Bi4STe5 in Cm (+2.25% shear strain between [010] and [001]) was studied in r²SCAN+D3(BJ), where its computed smallest direct gap equals 0.677 eV.
Within r²SCAN+rVV10, C10H8N2 in P21/c (external pressure of 4.5 GPa) is found to have a mean electron effective mass of 3.04 electron masses.
InCuSbSe4 in Imma was studied in SevenNet-0 (machine-learned potential), where its formation energy equals -0.30 eV per atom.
TeOI2 in Pmmn was studied in evGW0@r²SCAN, where its computed band gap equals 2.25 eV.